Simulation summary

1. cesium potassium vanadium bromide CsK₂VBr₈ (space group P2/m): r2SCAN+rVV10 principal component of the electric field gradient at the cesium site 3.00 ×10²¹ V/m², ηQ(Cs) 0.16, absolute value of the nuclear quadrupole coupling constant of cesium 0.249 MHz, maximum cesium nuclear quadrupole resonance (NQR) frequency 0.053 MHz, principal component of the electric field gradient at the potassium site -1.01 ×10²¹ V/m², ηQ(K) 0.25
2. PbBrF (space group P4/nmm): r2SCAN principal component of the electric field gradient at the fluorine site -0.28 ×10²¹ V/m², ηQ(F) 0.00
3. Ti4Fe3Ni (space group Pmmm): r2SCAN principal component of the electric field gradient at the nickel site -0.41 ×10²¹ V/m², ηQ(Ni) 0.73, absolute value of the nuclear quadrupole coupling constant of nickel 1.60 MHz, maximum nickel nuclear quadrupole resonance (NQR) frequency 0.871 MHz
4. Y₄InN₂S (space group P6̄m2): r2SCAN principal component of the electric field gradient at the indium site -30.4 ×10²¹ V/m², ηQ(In) 0.00, absolute value of the nuclear quadrupole coupling constant of indium 568 MHz, maximum indium nuclear quadrupole resonance (NQR) frequency 94.7 MHz, principal component of the electric field gradient at the nitrogen site 0.19 ×10²¹ V/m², ηQ(N) 0.00